Computed values

At the HSE06 hybrid DFT level, KNa2Sb (space group R3m) shows a calculated smallest direct gap of 0.712 eV. In experiments on KNa2Sb (cubic, AlCu2Mn type, Fm-3m), the band gap is 1.0 eV (p-type).
According to r2SCAN meta-GGA, tetragonal AlAsGa2P2 (space group No. 119) has a harmonic mean of the directional hole effective masses of 0.249 m0.